DFT results

- Rb$_4$IO$_6$ (R-3c): r²SCAN electrons per atom (filled shells, Rb 4p) 6.0, band centre from the Fermi level (filled shells, Rb 4p) -9.61 eV, electrons per atom (filled shells, I 5p) 1.4, band centre from the Fermi level (filled shells, I 5p) -5.49 eV, electrons per atom (filled shells, O 2p) 5.0, band centre from the Fermi level (filled shells, O 2p) -1.89 eV
- SrFe2F6 (C2/m): r2SCAN+U shifted to the HSE06 gap refractive index at long wavelengths 1.46, electronic permittivity 2.14, refractive index at 589 nm 1.47, birefringence at long wavelengths 0.014, birefringence at 589 nm 0.014, Abbe number 68
- Ca(NH3)(H5BN)2 (P21/c): r2SCAN+rVV10 elastic constant (C11) 29.2 GPa, elastic constant (C12) 10.9 GPa, elastic constant (C13) 13.3 GPa, elastic constant (C22) 21.3 GPa, elastic constant (C23) 10.9 GPa, elastic constant (C33) 31.9 GPa
- Ba$_2$SrUO$_6$ (Fm-3m): r2SCAN shifted to the HSE06 gap + spin-orbit coupling refractive index at long wavelengths 1.91, electronic permittivity 3.65, refractive index at 589 nm 1.95, Abbe number 38, onset of direct absorption at 1 per μm 4.61 eV, calculated onset above band gap 0.72 eV